YbFe4P12 (Im-3): theory against experiment

### Band gap
| source | value | notes |
|---|---|---|
| expt. | 0 eV | a metal, no gap |
| DFT (r2SCAN) | 0.00 eV | calculated |

### Bulk modulus
| source | value | notes |
|---|---|---|
| expt. | 167 GPa | filled skutterudite, high-pressure X-ray diffraction |
| DFT (r2SCAN) | 159 GPa | calculated |